Calculated properties

bare Au(111), ordered monolayer of the phosphonic acid C10H6F17O3P (R-PO(OH)2 → RPO3H* + ½ H2, R = 1H,1H,2H,2H-perfluorodecyl), 2.29 molecules per nm², 1 per cell by optB88-vdW on rev-vdW-DF2 geometries (remark: this kind of calculation missed its lab check; such changes were mostly too negative; noisy by about 0.05 eV; without the herringbone reconstruction) -> work function shift relative to the uncoated surface 0.71 eV
interstitial H in amorphous In-Ga oxide (In:Ga = 2:1) by DD-PBE0 (remark: a learned potential made the glass; not checked against measurements; some of its traps are shallow in r2SCAN, and may ionise in a larger cell) -> standard deviation among sites of the thermodynamic charge transition level (+1/-1) 0.24 eV, std. dev. of ε(+1/-1) across sites, each charge state taken after any hop to lower energy 0.23 eV
gaseous CrOBr, name: bromooxochromium by r2SCAN-D4//ωB97X-D3(BJ) (remark: not checked against measurements; a ground state's spin is unsure) -> ionization energy (adiabatic) 9.01 eV
tungsten in No. 229, interstitial F at the ⟨100⟩ edge dislocation, dislocation with b = ⟨100⟩ lying along ⟨011⟩ in the (011) slip plane, defect–image distance 8.9 Å along the line by GGA-PBEsol -> nearest-neighbor distance of F at the dislocation core 2.19 Å, Löwdin atomic charge of F at the dislocation core -0.39 e, distance from the dislocation core center to the most stable site 1.7 Å, excess Voronoi cell volume at its preferred segregation site in the solute-free core 14.2 %
wz-AlN:Mg,Zr with 8.33% Mg and 8.33% Zr as percentages of all cation sites, (0001) film, 0% biaxial strain, one Al40Mg4Zr4N48 SQS by GGA-PBEsol (remark: not checked against measurements) -> ε11^S (static, ⊥ c) 9.15, ε33^S (static) 11.98
α-quartz silica, copper in an interstitial position (Cu_i), charge +2, spin 1/2, about C1 symmetry, nucleus: Si with 4 O at 1.57 to 1.69 Å, 2.76 Å from the atom with the most spin, the lower in isotropic coupling's size of 2 such by HSE06 (remark: the isotropic part lacks core polarization) -> smallest-magnitude principal value of the ²⁹Si hyperfine tensor 2.49 MHz, ²⁹Si principal hyperfine coupling constant (intermediate in magnitude) 3.67 MHz, ²⁹Si HF tensor principal value Aii (largest in magnitude) 4.37 MHz
B33 HfPt in No. 63, r2SCAN-optimized geometry with lattice parameters a < c < b by LAK (remark: the lattice has imaginary phonons at 295 K in one or more functionals) -> Sharvin conductance per unit area through the (001) plane 0.369 ×10¹⁵ S/m², Sharvin conductance per unit area through the (100) plane 0.500 ×10¹⁵ S/m², Sharvin conductance per unit area through the (010) plane 0.390 ×10¹⁵ S/m², Sharvin conductance per unit area through the (110) plane 0.496 ×10¹⁵ S/m², Sharvin conductance per unit area through the (101) plane 0.492 ×10¹⁵ S/m², Sharvin conductance per unit area through the (011) plane 0.379 ×10¹⁵ S/m²
reaction MeCpH* → (MeCp)* + H* on Ir(211), MeCpH: 1-methylcyclopentadiene by RPBE//rev-vdW-DF2 (remark: not checked against measurements) -> ΔrE for separately adsorbed species -0.24 eV
aluminum nitride, antimony substitutional on aluminum (SbAl), uncharged by r²SCAN -> Sb displacement from the ideal lattice site 0.09 Å
Al adatom on Si-terminated CoSi2(111) (fluorite structure), one per surface cell, (Co) subsurface layer 0.77 Å below the top layer as cut, in-plane cell area 147 Å² by LAK + Boltzmann transport (remark: the same calculation in r2SCAN missed its lab check on pure metals) -> diffuse scattering fraction 1 - p (0 for specular scattering) 0.379, thickness-normalized surface resistivity contribution, Δρ·t per surface, thick film 7.23 μΩ cm nm, diffuse scattering cross-section per defect, σ_diff 12.0 Å², excess ρ·t over the clean surface for a normalized defect density of 1 nm⁻² 2.28 μΩ cm nm
otherwise hydrogen-terminated 4H-SiC(000-1) surface with steps one bilayer high, reaction SiCl4(g) → SiCl3* + Cl* (dissociative adsorption) at two neighbouring atoms of a step's edge (bare Si and bare Si), surface cell area 2.62 nm² by rev-vdW-DF2//r2SCAN+rVV10 (remark: r2SCAN+rVV10 missed its lab check on barriers; a spin crossing wasn't calculated; a structure isn't fully relaxed; its electronic state is in doubt) -> ETS relative to separated reactants -0.18 eV
gaseous Fe(CO)3(OH2), name: aquatricarbonyliron by r2SCAN-D4//ωB97X-D3(BJ) (remark: not checked against measurements; the double hybrid and the other functionals disagree; a ground state's spin is unsure) -> AEA to a weakly bound anionic complex of fragments 1.40 eV, vertical detachment energy (VDE) of the anion as a loosely bound fragment complex 2.74 eV
dissociation of adsorbed CH3N into CH3* and N* on Si-terminated Mo5Si3(110) by rev-vdW-DF2 (remark: not checked against measurements) -> ΔrE for separately adsorbed species 0.18 eV
amorphous mixed oxide of indium, gallium and zinc in the atomic proportions 2:1:1, O atom (of a hydroxyl; neighbours In at 2.24 Å (which has 5 O), In at 2.29 Å (6 O), In at 2.31 Å (5 O); H at 0.986 Å; 0.99 Å from the defect) at an O vacancy holding two H (charge +2; as one H on metal and a hydroxyl; the missing O was bonded to 1 In, 1 Ga and 1 Zn; nearest metals Ga at 1.8 Å, Zn at 2.1 Å, In at 2.1 Å, Ga at 3.0 Å and Zn at 3.6 Å) by HSE06 ΔSCF on r2SCAN geometries (remark: a learned potential made the glass; includes a lasting rearrangement of the glass; without the cell's charged background, about 0.2 eV higher per unit of positive charge) -> O 1s binding energy relative to the average for oxygen in the defect-free film 1.20 eV
unmodified α-Al2O3(0001) surface, etch step *AlCl + HCl(g) → *AlCl-Cl + H (on 1 O) (HCl splitting its H-Cl bond; once the site has reacted with 1 HCl), surface unit cell of 1.37 nm² by RPBE//r2SCAN+rVV10 (remark: not checked against measurements) -> adsorption energy before reaction (negative if bound) -0.46 eV, ΔE_rxn (separated reactants → product) 0.22 eV
amorphous indium gallium oxide with an atomic In:Ga ratio of 3:1, In atom (bonded to 6 O; 3.53 Å from the defect) at an O vacancy holding one H (charge -1; as H on metal; the missing O was bonded to 3 In and 1 Ga; nearest metals In at 2.0 Å, Ga at 2.1 Å, In at 2.5 Å, In at 3.3 Å and In at 3.6 Å) by LAK on r2SCAN geometries (remark: such values missed their lab check, which had only other elements; a learned potential made the glass; it may ionize in a larger cell; metals trap two of the electrons, and in HSE06 such forms are almost never as stable as charge +1; includes a lasting rearrangement of the glass) -> C_Q(¹¹⁵In) 142 MHz
reaction cyclo[CH2CH2CH2CH2CH2CH2]* → cyclo[CH2CH2CH2CH2CH2CH]* + H* on Si-terminated hexagonal MoSi2(10-11) by optB88-vdW//rev-vdW-DF2 (remark: not checked against measurements) -> ΔrE for separately adsorbed species -0.21 eV
hydroxylated m-HfO2(-111) with 2.3 terminal and 2.3 bridging OH groups per nm², reaction (O)2Hf(C5H5)(NMe2)* + H2O → (O)2Hf(C5H5)(OH)* + HNMe2 (co-reactant's ligand exchange; following O-H* + HfCp(NMe2)3 → O-Hf(C5H5)(NMe2)2* + HNMe2 and then O-H* + O-Hf(C5H5)(NMe2)2* → (O)2Hf(C5H5)(NMe2)* + HNMe2; the grafted Hf is bonded to three O of the surface), surface cell area 1.31 nm² by rev-vdW-DF2//r2SCAN+rVV10 (remark: r2SCAN+rVV10 missed its lab check on barriers; the barrier may be largely the molecule's release from another site) -> transition-state energy relative to the adsorbed state 0.86 eV, ETS relative to separated reactants -0.27 eV, energy barrier of the reverse surface reaction, from adsorbed products 1.41 eV, overall kinetic barrier for reaction and desorption (largest cumulative climb between any state and a later one) 1.07 eV
the reactant complex of the gas-phase protolysis MoCl5 + H2O2 → Mo(OOH)Cl4 + HCl, doublet by ωB97M-V//ωB97X-D3(BJ) (remark: not checked against measurements) -> H(298 K) − ΣH(free reactants, 298 K) -56.1 kJ/mol
germanium in No. 227, interstitial Cu at the Lomer edge dislocation, Burgers vector 1/2⟨110⟩, line along ⟨110⟩, glide plane (001), core structure: 5/7 ring, one defect per 16.1 Å of line by HSE06 on r2SCAN geometries (remark: the same calculation in r2SCAN missed its lab check in Si; an electronic state is unsure; the crystal between the cell's cores is strongly sheared) -> defect–dislocation interaction energy, attraction counted as positive, Fermi energy 0.05 eV above the valence band edge 0.37 eV, defect–dislocation interaction energy, attraction counted as positive, Fermi energy 0.14 eV above the valence band edge 0.37 eV
MoO2Br2 adsorbed on Mo(110) by RPBE//rev-vdW-DF2 (remark: the same calculation in rev-vdW-DF2 missed its lab check) -> surface binding energy of the adsorbate, Eb (negative if bound) -3.30 eV, formation energy relative to Mo(s), HBr(g), H2O(g) and H2(g) -4.18 eV
clean Si(100)-p(2×2) with buckled dimers, Cl atom (bonded to Si of the surface; one of 2 alike) of reacted Cl2 (split into 2 × Cl (on Si)), adsorbate coverage of 0.85 per nm² by HSE06 ΔSCF on r2SCAN+rVV10 geometries (remark: other products may be lower) -> BE(Cl 2p3/2) relative to E_vac of the surface prior to adsorption (single-line experimental calibration) 203.91 eV
amorphous mixed oxide of indium, gallium and zinc in the atomic proportions 2:1:3, O atom (neighbours Ga at 1.89 Å (which has 4 O), In at 2.14 Å (5 O), In at 2.24 Å (5 O), In at 2.32 Å (5 O); 2.71 Å from the defect) at interstitial H (charge -1; as H on metal; nearest metals Ga at 1.7 Å, Zn at 2.0 Å, Zn at 2.4 Å, Zn at 2.8 Å and Zn at 3.2 Å) by HSE06 on r2SCAN geometries (remark: such values missed their lab check; a learned potential made the glass; usually not the lowest form at this charge; the sign means little, as η is near 1) -> ¹⁷O quadrupole coupling constant (C_Q) 1.94 MHz, quadrupolar asymmetry 0.98
vacuum-separated ZrO2 (010) slab containing 6 cation layers and constructed from the monoclinic structure (space group P21/c), 2 HF adsorbed on each surface per 27 Å² cell by r2SCAN on r2SCAN+rVV10 geometries (remark: not checked against measurements) -> specific surface energy (mean of both faces, relative to the crystal and free HF at 0 K) -0.9 J/m^2, formation energy relative to monoclinic P21/c bulk and gas-phase HF at 0 K -258.6 meV per cation, reaction energy per HF taken up by the bare film (negative if exothermic) -1.937 eV
the reaction CHCC* → CH* + C2* on Cu(111) by harmonic transition-state theory on RPBE//rev-vdW-DF2 -> log10 of the forward rate coefficient in s⁻¹ at 200 °C -6.3, log10 of the forward rate coefficient in s⁻¹ at 300 °C -2.9, log10 of the forward rate coefficient in s⁻¹ at 400 °C -0.6, log10 of the reverse rate constant in s⁻¹ at 300 °C, per site at unit coverages 6.5
YRu3B2 in No. 191, cell and coordinates from the r²SCAN meta-GGA by r2SCAN + Boltzmann transport with a constant relaxation time (remark: this method missed its lab check on Hall coefficients for a constant mean free path) -> weak-field ordinary Hall coefficient at 295 K with the magnetic field along the a axis 1.68 ×10⁻¹⁰ m³/C, weak-field ordinary Hall constant at 295 K for a c-axis field (positive if hole-like) 0.468 ×10⁻¹⁰ m³/C, ordinary Hall effect (OHE) coefficient averaged over orientations at 295 K (weak field, negative for electrons) 1.27 ×10⁻¹⁰ m³/C
gas-phase reaction [ZnCl2]2 → 2 ZnCl2 by a collision-limit estimate on ωB97M-V//PBE0-D3(BJ) (remark: not checked against measurements) -> log₁₀ of the upper-bound high-pressure-limit rate coefficient in s⁻¹ at 200 °C 7.1, log₁₀ of the upper-bound high-pressure-limit rate coefficient in s⁻¹ at 300 °C 8.7, log₁₀ of the upper-bound high-pressure-limit rate coefficient in s⁻¹ at 400 °C 9.9
cyclo[CH2CH2CH2CH2CH]* → cyclo[CH2CH2CH2CHCH]* + H* on Al/Ni-terminated NiAl(110) by r2SCAN+rVV10//rev-vdW-DF2 (remark: the same calculation in rev-vdW-DF2 missed its lab check) -> reaction barrier measured from the adsorbed reactant 0.49 eV
amorphous gallium zinc oxide with an atomic Ga:Zn ratio of 1:1, O atom (neighbours Ga at 1.92 Å (which has 3 O), Zn at 1.97 Å (4 O), Zn at 2.04 Å (4 O), Zn at 2.08 Å (4 O); 3.25 Å from the defect) at an O vacancy holding one H (charge 0; as H on metal; the missing O was bonded to 2 Ga and 2 Zn; nearest metals Ga at 1.8 Å, Ga at 1.8 Å, Zn at 2.3 Å, Zn at 2.3 Å and Zn at 3.5 Å) by LAK on r2SCAN geometries (remark: not checked against measurements; a learned potential made the glass; this form is never the stable one in HSE06) -> ¹⁷O a_iso -100 MHz, principal ¹⁷O hyperfine coupling constant of smallest magnitude -87.0 MHz, intermediate-magnitude principal component of the oxygen-17 hyperfine interaction -87.0 MHz, principal ¹⁷O HFCC (largest in magnitude) -127 MHz
Gd,Sc-codoped polar orthorhombic (Pca2_1) ZrO2 with Gd on 3.12% and Sc on 3.12% of the cation sites and compensating vacancies on 1.56% of the O sites, fully relaxed (zero stress), one Zr30GdScO63 SQS realization, single ferroelectric domain, Voigt axes 1 ∥ long lattice vector and 3 ∥ P counted from fluorite by GGA-PBEsol (remark: not checked against measurements) -> elastic constant C11 348 GPa, elastic constant C22 363 GPa, elastic constant C33 360 GPa, elastic constant C23 126 GPa, elastic constant C13 113 GPa, elastic constant C12 143 GPa
amorphous gallium zinc oxide with an atomic Ga:Zn ratio of 5:1, Zn atom (neighbours O at 1.92, 1.92, 2.01 and 2.14 Å; H at 1.86 Å; nearest metal Ga at 2.88 Å; 1.86 Å from the defect) at interstitial H (charge 0; as H on metal; nearest metals Zn at 1.9 Å, Ga at 1.9 Å, Ga at 2.2 Å, Ga at 2.9 Å and Zn at 2.9 Å) by LAK on r2SCAN geometries (remark: a learned potential made the glass; this form is never the stable one in HSE06) -> s-orbital spin population in the atom's PAW sphere -0.005 electrons, p component of the local spin magnetization in the PAW sphere -0.004 electrons, d-orbital spin population in the atom's PAW sphere 0.043 electrons
single Ca impurity atom in a bond-switched amorphous SiO2 network at ordinary density, charge q = +2, average of all cells by r²SCAN (remark: the glass is a bond-switching model) -> Bader charge of Ca in the initial state of the migration 1.71 e, net spin moment at the start of migration 0 Bohr magnetons, first-neighbor distance of Ca at the starting point of the migration path 2.37 Å, strain energy of the glass in the initial state of migration 1.41 eV